DFT results

compound  symmetry  case  theory  remark  result
gallium arsenide  F-43m  (110) APB, laterally shifted from the ideal geometry, p = 10×10²⁰ cm⁻³  HSE06 on r2SCAN geometries  not checked against measurements; the cell has little or no gap  planar fault energy 411 mJ/m²
boron arsenide  F-43m  extrinsic (extra-plane) stacking fault on (111)  PBEsol on r2SCAN geometries  not checked against measurements  planar fault energy 5.8 mJ/m²
germanium  Fd-3m  coherent twin interface on the (111) plane, 2×10²⁰ e⁻/cm³ in the conduction band  HSE06 on r2SCAN geometries  not checked against measurements; the cell has little or no gap  planar fault energy 31.1 mJ/m²
osmium  P63/mmc  (0001) I3 (T2) stacking fault  LDA on r2SCAN geometries  not checked against measurements  planar fault energy 974 mJ/m²
AlAs  F-43m  coherent twin boundary on (111), a rotation twin, with 2×10²⁰ free electrons per cm³  HSE06 on r2SCAN geometries  not checked against measurements; the cell has little or no gap  planar fault energy 14.8 mJ/m²
tungsten disilicide  I4/mmm  stacking fault with (110) as the fault plane, fault vector 1/4[1-11], 3% tensile strain normal to the plane, including work against the constant stress  RPBE on r2SCAN geometries  the same calculation in r2SCAN missed its lab check  planar fault energy 511 mJ/m²
aluminum  Fm-3m  (111) nanotwin three interplanar spacings thick, both interfaces combined  DFT-r2SCAN  not checked against measurements  planar fault energy 138 mJ/m²; unrelaxed fault energy 141 mJ/m²
beryllium oxide  P63mc  prism-plane stacking fault with (11-20) fault plane, R = 1/2[1-101]  PBEsol on r2SCAN geometries  not checked against measurements  planar fault energy 1069 mJ/m²